Formula & Space group & System & experiment & Theory & Remark & Result \\
\hline
AlInO3 & R3c & - & - & SevenNet-0 (machine-learned potential) & - & atomic volume 10.6 A^3/atom \\
ZnSe (zinc selenide) & - & in the ZnS lattice & unstrained ZnSe (phase not stated): electronic permittivity = 5.9 (optical dielectric constant) & PBEsol & - & average high-frequency dielectric constant 7.168 \\
PtS2 (platinum disulfide) & - & 2D slab, in the PtSe2 lattice & - & PBEsol & without LO-TO splitting & highest-frequency Γ mode without LO–TO splitting 318 cm-1 \\
In2AlAs3 & P3m1 & - & - & r²SCAN & - & calculated lowest direct bandgap 0.685 eV \\